Simulation summary

Q: What does HSE give for Y migration by the vacancy mechanism in HfO2 (space group Pca21) (polar orthorhombic, on Hf's site, paired with a vacancy of Hf, charge -5) (remark: The r2SCAN search in the smaller supercell gave a path whose top lies 0.7 eV above this path's highest saddle in that same cell; The guest and the vacancy have formal charges of one sign, so they may repel, and be kept together only by the definition)?
A: The energy barrier for migration along [0 0 1] is 2.44 eV and the maximum E_saddle among steps that move the dopant is 2.34 eV.

Q: What does r2SCAN with HSE06 band edges give for a La-on-Sr substitution in monoclinic SrAl4O7 (space group C2/c) (in the growth environment that most promotes this defect) (remark: further charges may be stable)?
A: The formation energy in the +1 charge state with the Fermi level at the valence band maximum is -3.88 eV.

Task: estimate the r²SCAN result for a random alloy of Fe0.492Pt0.508 (space group Fm-3m).
Answer: ΔE_mix -276.1 meV atom⁻¹, ΔH_mix/[x(1 − x)] -1.105 eV per shared site, net spin magnetic moment per atom 1.71 μB/atom, volumetric mass density 14.99 g/cm^3 and volume expansion relative to Vegard's rule 2.5 %

Q: What does HSE give for a disordered solid solution of Ca2Ge0.75Si0.25O4 (space group Pnma)?
A: The bandgap calculated with spin–orbit coupling (SOC) is 5.52 eV, the theoretical lowest direct bandgap is 5.70 eV and the theoretical band-gap bowing is 0.34 eV.

Q: What does HSE give for the Al-F pair (Al_Ga–F_i) in wurtzite GaN (space group P63mc) (remark: Al_Ga–F_i can rearrange into a lower defect; F_i can rearrange into a lower defect)?
A: The binding energy Eb (Fermi energy at the valence band edge, positive means attraction) is 0.30 eV, the binding energy Eb (Fermi energy at mid-gap, positive means attraction) is 0.34 eV, the binding energy Eb (Fermi energy at the conduction band edge, positive means attraction) is 0.34 eV and the binding energy Eb (neutral pair from neutral constituents, positive means attraction) is 0.34 eV.

Task: estimate the r²SCAN result for the (131) surface plane of monoclinic MgHf5N6 (space group C2/m) (outermost layer MgHf5N6, subsurface MgHf5N6).
Answer: electron work function 1.9 eV

Q: What does r2SCAN+rVV10 give for the (103) surface plane of monoclinic ordered GeSe0.25S0.75 (space group Pm) (outermost layer GeSeS, subsurface Ge, from the bulk band edges)?
A: The CBM depth below vacuum is 4.1 eV.

Q: What does r²SCAN give for Ca4Rh3H12 (space group Im-3m)?
A: The volume per atom is 10 Å³/atom.

Task: estimate the r²SCAN result for a neutral vacant Nb site in hexagonal Sr4Nb2O9 (space group P63/m) (at the Nb-rich extreme).
Answer: formation energy E_f 13.8 eV

Q: What does HSE give for the (100) surface plane of orthorhombic Ba2Ge (space group Pnma) (outermost layer Ba, subsurface Ba, from the bulk band edges)?
A: The ionization potential (IP) is 1.9 eV.

Task: estimate the r²SCAN result for the (013) surface plane of orthorhombic Ag2MgInF7 (space group Imma) (outermost layer 2 F, subsurface F, from the bulk band edges).
Answer: ionization potential (IP) 6.6 eV

Task: estimate the r2SCAN with HSE06 band edges result for interstitial vanadium in zircon-type ScVO4 (space group I41/amd) (remark: further charges may be stable).
Answer: zero-phonon transition energy for hole capture by the q = +2 defect 2.31 eV, E_rel (h⁺ capture at q = +2) 0.59 eV, mean phonon energy ħω for hole capture at q = +2 77 meV, Huang–Rhys factor (lower bound) for hole capture in the +2 charge state 7.6, classical NMP hole-capture barrier (initial charge state +2) 1.25 eV and vertical emission energy for radiative hole capture by the +2 state 1.72 eV

Q: What does HSE give for La migration by the interstitial mechanism in Si2N2O (space group Cmc21) (orthorhombic, charge +3)?
A: The energy barrier for migration along [0 0 1] is 1.68 eV.

Q: What does r2SCAN with HSE06 band edges give for S vacancy in Bi2O2S (space group I4/mmm) (in the growth that favours it most) (remark: further charges may be stable; By its imaginary polar vibration the perfect crystal would distort at 0 K, and these numbers are for the undistorted form)?
A: The defect formation energy at mid-gap is -0.49 eV.

Q: What does r²SCAN give for the (001) surface plane of orthorhombic MoMnAs2 (space group Pmn21) (outermost layer a half-occupied layer of As, subsurface As and Mn)?
A: The electron work function is 4.8 eV.

Task: estimate the r2SCAN with HSE06 band edges result for an Y antisite on the Mg site in spinel Y2MgS4 (space group Fd-3m) (in the growth environment that most promotes this defect) (remark: further charges may be stable).
Answer: defect formation energy at mid-gap -0.71 eV

Q: What does r²SCAN give for the (001) surface plane of tetragonal Sc2Mg2CuAgAu2 (space group P-4m2) (outermost layer ScMg, subsurface CuAu and, on the other side, outermost layer AgAu, subsurface ScMg)?
A: The averaged surface energy E_surf is 1.34 J/m² and the average isotropic surface stress (positive = tensile) is 1.3 N/m.

Task: estimate the r2SCAN+U result for rhombohedral Co3Sb4O6F6 (space group R3).
Answer: theoretical lowest direct bandgap 2.95 eV and bandgap calculated with spin–orbit coupling (SOC) 2.91 eV

Q: What does r²SCAN give for the (110) surface plane of monoclinic Cu2Al2SeS3 (space group C2) (outermost layer Cu, subsurface S and, on the other side, outermost layer S, subsurface Al)?
A: The averaged surface energy E_surf is 0.61 J/m² and the average isotropic surface stress (positive = tensile) is -0.4 N/m.

Task: estimate the HSE result for a Nb-on-Ti substitution in tetragonal Zn2TiO4 (space group P4322) (remark: further charges may be stable).
Answer: trap level Et − Ev (1+/0) 3.55 eV and trap depth Ec − Et (1+/0) 0.61 eV

Task: estimate the HSE result for a N-on-O substitution in monoclinic CaO2 (space group C2/c).
Answer: trap level Et − Ev (1+/0) 1.81 eV, trap depth Ec − Et (1+/0) 3.36 eV, trap level Et − Ev (0/1−) 2.99 eV and trap depth Ec − Et (0/1−) 2.18 eV

Task: estimate the r2SCAN with HSE06 band edges result for a vacant Rb site in triclinic Rb2Li2SiO4 (space group P-1) (Wyckoff position 2i (0.03, 0.15, 0.27)) (remark: further charges may be stable).
Answer: PL band width W(300 K) for electron capture by the 0 state 0.75 eV

Task: estimate the r²SCAN result for In7GaO12 (space group C2/c).
Answer: ΔEf -1.9 eV atom⁻¹

Task: estimate the r2SCAN+rVV10 with HSE06 band edges result for a Bi antisite on the S site in alpha-NaFeO2-type KBiS2 (remark: further charges may be stable).
Answer: number of singly occupied orbitals in the +3 charge state 0.00, number of singly occupied orbitals in the 0 charge state 1 and number of singly occupied orbitals in the -1 charge state 0.00

Q: What does r²SCAN give for a single tellurium impurity atom in orthorhombic Hf5C4N (space group Immm) (remark: it replaces N)?
A: The enthalpy of solution at saturation is 5.51 eV and the relaxation volume ΔV_rel is 23.7 Å³ per solute atom.

Task: estimate the r2SCAN with HSE06 band edges result for a Si-on-Ga substitution in monoclinic MgGa4O7 (space group C2/c) (8f site at (0.15, 0.08, 0.83), most favorable growth conditions for the defect).
Answer: defect formation energy at mid-gap -1.23 eV

Q: What does r2SCAN+rVV10 with HSE06 band edges give for a vacant Ga site in hexagonal K6Na3GaSb4 (space group P63/mmc) (remark: further charges may be stable)?
A: The number of singly occupied orbitals in the +2 charge state is 1, the number of singly occupied orbitals in the +1 charge state is 0.00 and the number of singly occupied orbitals in the -1 charge state is 0.00.

Q: What does r²SCAN give for the (111) surface plane of orthorhombic SrCu2O3 (space group Cmmm) (outermost layer O, subsurface Cu)?
A: The unoccupied surface-state position below the conduction band edge is 0.30 eV and the scalar surface stress ½ Tr f (positive if tensile) is 0.9 N/m.

Q: What does HSE give for the (001) surface plane of monoclinic AgInAl4Te8 (space group C2) (outermost layer Te, subsurface Al, Te, Te and InAl, from the bulk band edges)?
A: The CBM depth below vacuum is 4.2 eV.

Task: estimate the r²SCAN result for the (001) surface of TmFe2Si2 (space group I4/mmm) (ending in half a plane of Tm over Si).
Answer: surface energy γ 2.2 J/m²

Q: What does r2SCAN with HSE06 band edges give for interstitial O in monoclinic Bi2MgO4 (space group C2/m)?
A: The trap level Et − Ev (0/1−) is 1.28 eV, the trap depth Ec − Et (0/1−) is 1.95 eV, the trap level Et − Ev (1−/2−) is 1.41 eV and the trap depth Ec − Et (1−/2−) is 1.82 eV.

Q: What does r2SCAN+rVV10 with HSE06 band edges give for Cr on Si's site in orthorhombic SiS2 (space group Ibam)?
A: The zero-phonon line (ZPL) for electron capture at q = 0 is 1.98 eV, the relaxation energy E_rel (electron capture, initial charge 0) is 0.27 eV, the average phonon energy for electron capture in charge state 0 is 50 meV, the Huang–Rhys factor (lower bound) for electron capture in the 0 charge state is 5.3, the classical NMP barrier (e⁻ capture, initial charge state 0) is 2.79 eV and the free-to-bound emission peak (radiative electron capture, initial q = 0) is 1.72 eV.